{"formula": "Ca2Co3Au", "sg": "R-3m", "case": "-2% biaxial strain in the (10-10) plane", "xc": "PBEsol", "near-Fermi-level density of states (DOS, window half-width ≈ 0.2 eV) [states/eV per atom]": 0.842, "spin polarization P close to the Fermi level [%]": -52.55, "largest atomic spin magnetic moment [μB]": 1.378, "strain energy [meV/atom]": 7.065, "avg. in-plane stress (+ = tension) [GPa]": -3.548}
{"formula": "Co2PtAl3", "sg": "P4/mmm", "xc": "LDA", "near-Fermi-level density of states (DOS, window half-width ≈ 0.2 eV) [states/eV per atom]": 0.311}
{"formula": "Rh2TaW3", "sg": "Cmmm", "xc": "r2SCAN", "near-Fermi-level density of states (DOS, window half-width ≈ 0.2 eV) [states/eV per atom]": 0.535, "unscreened plasma energy averaged over polarisation directions [eV]": 5.819, "⟨ρλ⟩ (orientational average) [10⁻¹⁶ Ω m²]": 9.564}
{"formula": "Fe2GaNi2", "sg": "R-3m", "case": "fixed Fe2Ni2Al cell", "xc": "PBEsol", "near-Fermi-level density of states (DOS, window half-width ≈ 0.2 eV) [states/eV per atom]": 0.996, "spin polarization P close to the Fermi level [%]": -53.89, "largest atomic spin magnetic moment [μB]": 2.446}
{"formula": "lutetium monotelluride", "sg": "P-6m2", "xc": "AM05", "near-Fermi-level density of states (DOS, window half-width ≈ 0.2 eV) [states/eV per atom]": 1.006, "mean magnitude of the group velocity on the Fermi surface [10⁵ m/s]": 3.776}
{"formula": "CGaTi2", "sg": "R-3m", "xc": "optB86b-vdW", "near-Fermi-level density of states (DOS, window half-width ≈ 0.2 eV) [states/eV per atom]": 0.357, "mean magnitude of the group velocity on the Fermi surface [10⁵ m/s]": 4.189}
{"formula": "AlNi2Rh", "sg": "P4/mmm", "xc": "r²SCAN-L", "near-Fermi-level density of states (DOS, window half-width ≈ 0.2 eV) [states/eV per atom]": 0.868, "mean magnitude of the group velocity on the Fermi surface [10⁵ m/s]": 3.231, "spin polarization P close to the Fermi level [%]": -11.63, "largest atomic spin magnetic moment [μB]": 0.406}
{"formula": "HfZrCB", "sg": "P4/mmm", "xc": "OFR2", "near-Fermi-level density of states (DOS, window half-width ≈ 0.2 eV) [states/eV per atom]": 0.356, "mean magnitude of the group velocity on the Fermi surface [10⁵ m/s]": 6.791}